When cubic hafnium(IV) nitride is calculated with optB88-vdW, the formation energy is -1.79 eV/atom.
When Cr3B4 (Immm) is measured, the formation enthalpy is -281.2 kJ/mol (orthorhombic, 298 K). We ran HSE06 on Cr3B4 (Immm) and found that its formation energy is -0.21 eV/atom.